- ScAlN2 (P4/mmm), +1% uniaxial strain along [100]: GGA-PBEsol (remark: doubtful) lowest optical phonon at the zone centre (negative if imaginary) 197.9 cm⁻¹
- Au1 Cu3 Sn4 (#12): PET-MAD-S 1.6 (machine-learned potential) lowest optical phonon at the zone centre (negative if imaginary) 47.91 cm⁻¹
- ordered KCl0.75Br0.25 (#166): PBE+D3 lowest optical phonon at the zone centre (negative if imaginary) 46.24 cm⁻¹
- zinc-blende AlP (F-43m), -1.6% uniaxial strain along [110]: r2SCAN meta-GGA lowest optical phonon at the zone centre (negative if imaginary) 440.4 cm⁻¹, mean electronic relative permittivity 7.324, long-wavelength refractive index (mean over directions) 2.706; vs experimental value: unstrained AlP (zinc-blende, F-43m): electronic permittivity 7.5, refractive index 2.99 (at 500 nm)
- Mg1 O3 Zn2 (#44), +2% biaxial strain in the (001) plane: GGA-PBE lowest optical phonon at the zone centre (negative if imaginary) 122.2 cm⁻¹, mean electronic relative permittivity 4.152, long-wavelength refractive index (mean over directions) 2.038
- TaB2 (P6/mmm), on the lattice of VB2: GGA-PBEsol lowest optical phonon at the zone centre (negative if imaginary) 556.8 cm⁻¹
- Cu2 K1 O3 Rb1 (#166): MACE-MPA-0 (machine-learned potential) lowest optical phonon at the zone centre (negative if imaginary) -126.6 cm⁻¹
- rhombohedral LaAlO3 (R-3c): MACE-MPA-0 (machine-learned potential) lowest optical phonon at the zone centre (negative if imaginary) 43.44 cm⁻¹
- Mo1 S2 Se2 W1 (#156), +1.5% biaxial strain in the (0001) plane: GFN1-xTB (tight binding) lowest optical phonon at the zone centre (negative if imaginary) 19.87 cm⁻¹
- Al3 As3 Ga2 N2 (#8): MACE-MPA-0+D3(BJ) (machine-learned potential) (remark: doubtful: it relaxed to a cell whose proportions differ from the given one's by over 8%) lowest optical phonon at the zone centre (negative if imaginary) 63.65 cm⁻¹
- Cu3 Rh1 (#65), +1.5% biaxial strain in the (001) plane, other dimensions held: PET-OMAD-S (machine-learned potential) lowest optical phonon at the zone centre (negative if imaginary) 81.05 cm⁻¹
- Mo1 Pt1 (#123): GGA-PBEsol lowest optical phonon at the zone centre (negative if imaginary) 136.7 cm⁻¹
- LaB6 (Pm-3m), at 2 GPa: r2SCAN meta-GGA lowest optical phonon at the zone centre (negative if imaginary) 195.7 cm⁻¹
- trigonal Te, -1.5% biaxial strain in the (10-10) plane, other dimensions held: DFT-LDA lowest optical phonon at the zone centre (negative if imaginary) 79.41 cm⁻¹
- glaserite-type K3NaCr2O8, -3% uniaxial strain along [0001]: GGA-PBE lowest optical phonon at the zone centre (negative if imaginary) 26.45 cm⁻¹, mean electronic relative permittivity 2.750, long-wavelength refractive index (mean over directions) 1.658, birefringence (extraordinary less ordinary index) 0.019; vs experimental value: unstrained K3NaCr2O8 (hexagonal, P-3m1): refractive index 1.7278 (at 589 nm, in the basal plane)
- Ni1 Si1 (#59): PET-MAD-S 1.6 (machine-learned potential) lowest optical phonon at the zone centre (negative if imaginary) 181.5 cm⁻¹
- Al1 As1 B1 N1 (#156): rev-vdW-DF2 lowest optical phonon at the zone centre (negative if imaginary) -36.25 cm⁻¹
- TaSe2 (R-3m), on the lattice of TaS2: PBE+D3(BJ) lowest optical phonon at the zone centre (negative if imaginary) 164.0 cm⁻¹
- O2 Sn1 (#154), on the lattice of TiO2: GGA-PBE lowest optical phonon at the zone centre (negative if imaginary) 83.95 cm⁻¹
- Fe2 Ta1 W1 (#225): EAM (force field) lowest optical phonon at the zone centre (negative if imaginary) 156.3 cm⁻¹
- Sb2Te3 (R-3m): PET-OMat-S+D3(BJ) (machine-learned potential) lowest optical phonon at the zone centre (negative if imaginary) 49.65 cm⁻¹
- Ru3Ga (Fm-3m): GGA-PBEsol lowest optical phonon at the zone centre (negative if imaginary) 182.9 cm⁻¹
- Al2 Co1 W1 (#123): GGA-PBEsol lowest optical phonon at the zone centre (negative if imaginary) 118.3 cm⁻¹
- Hf1 Nb3 (#10): MACE-MPA-0 (machine-learned potential) lowest optical phonon at the zone centre (negative if imaginary) 66.86 cm⁻¹